First-principles data

amorphous In-Ga mixed oxide with a molar In-to-Ga ratio of 1:5, In atom (bonded to 5 O; 3.87 Å from the defect) at an O vacancy holding two H (charge +2; as one H on metal and a hydroxyl; the missing O was bonded to 3 Ga; nearest metals Ga at 1.9 Å, Ga at 2.2 Å, Ga at 2.3 Å, In at 3.5 Å and Ga at 3.7 Å) by r2SCAN (remark: such values missed their lab check, which had only other elements; a learned potential made the glass) -> quadrupole coupling constant C_Q of ¹¹⁵In -292 MHz, quadrupole asymmetry parameter η 0.67
CuAu-I ordered InGaAs₂ in P-4m2, hydrogen interstitial defect paired with carbon incorporated on the arsenic sublattice (Hᵢ–C(As)), In and Ga in alternate (001) planes (the real alloy is mostly random), charge 0, Cs symmetry, local vibrational mode: the 6th highest of 6 by r2SCAN (remark: the structure may be metastable in r2SCAN) -> kinetic energy distribution (KED) fraction for the C atom in the defect 0.83, kinetic energy distribution (KED) fraction for the H atom in the defect 0.07, kinetic energy fraction of the mode localized on a Ga neighbor at 2.01 Å from the defect C 0.04, mode kinetic energy fraction on In at 2.21 Å from the defect C atom (higher value of 2 such neighbors) 0.02, mode kinetic energy fraction on In at 2.21 Å from the defect C atom (lower value of 2 such neighbors) 0.02, polar angle θ of the displacement relative to c (defect C) 49 °
monoclinic HfO₂ in P2₁/c, copper interstitial defect paired with barium incorporated on the hafnium sublattice (Cuᵢ–Ba(Hf)), charge 0, spin 1/2, about C1 symmetry, nucleus: O with 1 Cu at 1.90 Å, 2 Hf at 2.02 to 2.13 Å and 1 Ba at 2.46 Å, 1.9 Å from the atom with the most spin by HSE06 -> local p-channel spin population (PAW-sphere projection) 0.073 electrons
Ge(100)-(2×1), with one H on each dimer atom, etch step (*Ge)2(*GeH)Ge(NH2) + HCl(g) → (*Ge)2GeCl(NH2) + *GeH2 (HCl breaking the Ge-Ge dimer bond), 1.28 nm² cell by transition-state theory on rev-vdW-DF2//r²SCAN+rVV10 (remark: r2SCAN+rVV10 missed its lab check on barriers; a higher saddle may lie on the way) -> log10(r/s⁻¹) for barrier crossing per vacant site from the gas at 1 Torr and 250 °C -3.7, log10(r/s⁻¹) for barrier crossing per vacant site from the gas at 1 Torr and 600 °C -1.0
interstitial oxygen near the interface between amorphous HfO₂ and the underlying amorphous SiO₂, 1.0 Å into amorphous HfO₂ from interface 2, bonded to 2 Hf + 1 O at charge +2 and to 2 Hf + 1 Si at charge -2 by r2SCAN (remark: one site in one model; the defect moves or rebonds away from this site; not converged with the cell's size; the same calculation in HSE06 missed its lab check) -> U_eff (q = -1) -0.39 eV
interstitial Ag near the interface of amorphous Al2O3 on amorphous InGa3Zn2O8, 1.5 Å into the amorphous InGa3Zn2O8 from interface 2, bonded to 4 O at charge +3, bonded to 3 O + 1 Zn at charge +1, Fermi level at the VBM of amorphous InGa3Zn2O8, against fcc Ag by HISS (remark: one site in one model; includes a wider rearrangement of the stack; the defect moves or rebonds away from this site; not converged with the cell's size; a hybrid's energy for a metal is a doubtful reference; not checked against measurements) -> ΔE_f, charge state +3 -4.44 eV, ΔE_f, charge state +2 -3.36 eV
amorphous Ga-Zn mixed oxide with a molar Ga-to-Zn ratio of 1:1, Ga atom (bonded to 4 O at 1.84 to 1.89 Å) (the higher in coupling of 2 such), quenched, defect-free, sample ID 4 by r²SCAN with semicore states (remark: such values missed their lab check; a learned potential made the glass; the sign means little, as η is near 1) -> ⁷¹Ga C_Q 17.7 MHz
Ir(EtCp)(cod) adsorbed on Ir(211) precovered with 7.7 NH per nm², 1.82 nm² cell, cod: 1,5-cyclooctadiene by rev-vdW-DF2 (remark: this method missed its lab check on clean surfaces; an adsorbed state may be short-lived) -> adsorption energy E_ads (negative = bound) -1.07 eV
amorphous In-Ga mixed oxide with a molar In-to-Ga ratio of 2:1, O atom (bonded to 1 In and 2 Ga; 2.85 Å from the defect) at interstitial H (charge -1; as H on metal; nearest metals In at 1.8 Å, In at 2.0 Å, In at 2.1 Å, Ga at 3.2 Å and In at 3.5 Å) by LAK on r²SCAN geometries (remark: such values missed their lab check; a learned potential made the glass; usually not the lowest form at this charge) -> electric quadrupole coupling constant C_Q of the O-17 nucleus 4.36 MHz
α-cristobalite SiO₂(101) terminated by 4.9 non-geminal single silanol groups per nm², reaction O-Sb(OEt)2* + Te(SiMe3)2 → O-Sb(OEt)(Te(SiMe3))* + SiMe3(OEt) (ligand swap with a co-reactant; following O-H* + Sb(OEt)3 → O-Sb(OEt)2* + EtOH; the grafted Sb is bonded to one O of the surface), 1.63 nm² slab cell by r²SCAN+rVV10 -> q_Bader of the reacting Sb atom at the TS 1.87 e, q_Bader of the reacting O atom at the TS -1.30 e, q_Bader of the reacting Te atom at the TS -0.78 e, q_Bader of the reacting Si atom at the TS 2.71 e
dissociation of adsorbed Ta(CH₃)₃(NH)Cl₂ to adsorbed Ta(CH₃)₃Cl₂ and NH on N-terminated ε-TaN(10-11) by optB88-vdW//rev-vdW-DF2 (remark: the same calculation in rev-vdW-DF2 missed its lab check; no saddle, and the path may rise further) -> barrier along the proposed path, relative to the adsorbed reactant 1.89 eV
P substituting for Al at the Σ5 (310)[001] symmetric tilt grain boundary in θ-CuAl2, boundary loaded with 1.1 solute atoms per nm² by r²SCAN + Landauer transport (remark: this method missed its lab check on pure metals' clean boundaries; may include another fault beside the boundary; may not be converged) -> increase in resistance-area product over the clean boundary 0.148 fΩ m², ASR (area-specific resistance) 0.651 fΩ m², average probability of electron reflection 37.6 %, ballistic Landauer conductance per unit area 0.5779 ×10¹⁵ S/m²